Calculated properties

Compound, Symmetry, System, Theory, Remark, Result
"thermal-mode ALD Ir on Ir(111) (precursor: Ir(CH2CHCH2)(CO)3, co-reactant: N2H4)", -, "doses: 10 Pa for 2 s then 100 Pa for 10 s, with 5 s purges", a mean-field microkinetic model on RPBE//rev-vdW-DF2 (worse than guessing on published processes), "this model missed its lab check; the model has no sink for the precursor's carbon, so any that stays limits growth; unlimited, CVD-like growth from an endless supply of gas, with solid C favoured", net Ir GPC at 200 °C 1.5 atoms/nm²; net Ir GPC at 300 °C 41 atoms/nm²; net Ir GPC at 400 °C 1900 atoms/nm²
Si2Ta, P6_222, "interstitial C atom (C_{i}), lowest-energy site, C coordinated by 2 Si and 1 Ta, C from CH4 with H2 as by-product", PBEsol on rescaled r²SCAN geometries, not checked against measurements, solution energy without ZPE correction 4.75 eV; energy of solution corrected for zero-point vibrations using r2SCAN frequencies 4.23 eV
GaN, P6_3mc, "interstitial O at the ⟨a+c⟩ mixed TD, Burgers vector b = 1/3⟨11-23⟩, ξ ∥ [0001], glide plane (1-100), most stable core structure found, defect spacing of 10.4 Å along the dislocation line", DFT (r2SCAN), "this method missed its lab check in Si; the core shifts or is rebuilt, so it depends on the defects' spacing; may not be converged with the cell's size", "segregation energy from the bulk (charge state 0) to the dislocation core (charge state +1), Fermi level at mid-gap, sign chosen so that positive means attraction 4.26 eV; defect–dislocation interaction energy at defect charge q = +1, with attraction counted as positive 4.44 eV; defect–dislocation interaction energy at defect charge q = 0, with attraction counted as positive 3.58 eV; defect–dislocation interaction energy at defect charge q = -2, with attraction counted as positive 4.88 eV"
the aqueous cleavage of the Ti-O bond of Ti(OH)F2-OTi(OH)3 (a cluster model of TiO2) by acid hydrolysis with H3O⁺, -, "3 further explicit waters, etchant at 1 mol/L, hydrolysis", PBE0-D3(BJ)/SMD//B3LYP-D4, "this method missed its lab check; includes the metal's uptake of water; the metal may hold too few waters; forms with a further bridge, which can be much lower, were left out", "free energy of the pre-reaction complex with respect to the isolated reactants at 25 °C -12.0 kJ mol⁻¹; Gibbs free energy of activation for Ti–O bond cleavage at 25 °C relative to the separated reactants 31.9 kJ mol⁻¹; product-complex free energy at 25 °C, referenced to the free reactants 16.7 kJ mol⁻¹"
bare Cu(111), -, "reaction NH3 → NH2* + H* (dissociative adsorption), 0.88 nm² cell", RPBE//r²SCAN+rVV10, r2SCAN+rVV10 missed its lab check on barriers, Ea (relative to the adsorbed state) 1.77 eV; ETS relative to separated reactants 1.58 eV; reverse activation energy 0.85 eV
SiCl4 adsorbed on Si-terminated CoSi2(111) precovered with 2.7 Me-amd per nm², -, "1.49 nm² cell, Me-amd: N,N'-dimethylacetamidinate", RPBE//rev-vdW-DF2, the same calculation in rev-vdW-DF2 missed its lab check on clean surfaces; the layer has a lower arrangement that the search missed; the clean surface's cell may differ in width, change in adsorption energy relative to the clean surface (positive = weaker binding) -0.38 eV
amorphous SiO2 with an areal fluorine density of 4.1 atoms/nm², -, "etch step (*O)SiF3 + HF(g) + HF(g) → *OH + HF(g) + SiF4(g) (HF breaking the last Si-O back bond, with a second HF as the proton's relay; once the site has reacted with 2 HF), initial d(Si-F) = 1.56, 1.57, 1.57 Å and d(Si-O) = 1.60 Å at the reacting Si, 1.60 Å bond broken, cell area 1.45 nm²", r²SCAN+rVV10, "one patch of a glass that a learned potential made; one site of one small amorphous model; the surface is metastable, as it has a lower form", lower bound on the wavenumber of the unstable (imaginary) mode at the TS 754 cm^-1
gas-phase ligand exchange Ni(CH2CHCH2)Cp + SiF4 → NiCpF + SiF3CH2CHCH2, -, -, ωB97M-V//ωB97X-D3(BJ), not checked against measurements; spin-contaminated, enthalpy of the singlet transition state for step 2 of 2 relative to the separated reactants at 298 K 107.6 kJ mol⁻¹